First-principles data

TaRh2 (Cmmm), +1.6% biaxial strain in the (001) plane; GGA-PBEsol; volume 14.9 Å³/atom
Sr2HfO4 (Pbam); r²SCAN+D3(BJ); mean electronic relative permittivity 3.721; long-wavelength refractive index (mean over directions) 1.929
rhombohedral Sc$_4$S (R-3m, rhombohedral), at 2 GPa; r²SCAN; lowest optical phonon at the zone centre (negative if imaginary) 84.22 cm⁻¹
BiTaS4 (I41/a); r²SCAN+D3(BJ)-ATM; formation energy -0.72 eV/atom
rhombohedral Ag$_3$NbSeTe$_3$ (R3m, rhombohedral), on the lattice of K3NbSeTe3; r²SCAN0; calculated band gap 2.49 eV
cubic Ni$_3$PdIn$_8$ (Pm-3m, cubic); r²SCAN; formation energy -0.26 eV/atom
Hg2GaAl (C2/m); r²SCAN+SOC; formation energy 0.10 eV/atom
triclinic Pt$_4$Sn$_3$SiS$_4$ (P1, triclinic); r²SCAN; density 9.532 g/cm³; mean distance to the nearest neighbour 2.431 Å; lattice constant a 6.061 Å; lattice constant b 6.087 Å; lattice constant c 6.105 Å; mean distance from Si to its 4 nearest neighbours 2.391 Å